ωB97X-D3(BJ) gives gaseous Co(CO)2(NO)(thf)⁺ (doublet, cation of: dicarbonyl(nitrosyl)(tetrahydrofuran)cobalt) a Hirshfeld charge q(Co) of 0.20 e, a Hirshfeld q_min(CO ligand) of 0.16 e, a maximum Hirshfeld ligand charge q_max(CO) of 0.17 e, a Hirshfeld charge on NO of 0.12 e, a Hirshfeld charge of the coordinated thf of 0.35 e and a Hirshfeld N_α − N_β for the Co atom of 1.79.